## (110)Si/SiO2 structure, interstitial H (charge +1; 1.4 Å into the Si from the interface; nearest its centre are H at 0.0 Å, Si at 1.6 Å and Si at 1.6 Å) in a stack
PBEsol on HSE06 geometries results
remark: atoms' shifts narrowly missed their lab check; one small model of the interface
defect-induced Si 2p XPS binding energy shift in the initial-state approximation for the one atom of the lower-valued of 2 types located 1.6 Å from the center of the defect: 0.90 eV
defect-induced ΔEB(Si 2p) (initial state, one atom 1.6 Å from the defect center, higher of 2 distinct values there): 1.04 eV
defect-induced initial-state O 1s core-level shift for one atom 2.5 Å from the defect center: 0.62 eV
defect-induced initial-state Si 2p core-level shift for one atom 3.0 Å from the defect center: 0.38 eV
defect-induced initial-state Si 2p core-level shift for one atom 3.1 Å from the defect center: 0.39 eV
defect-induced initial-state Si 2p binding-energy shift averaged over 2 atoms 3.2 Å from the defect center: 0.47 eV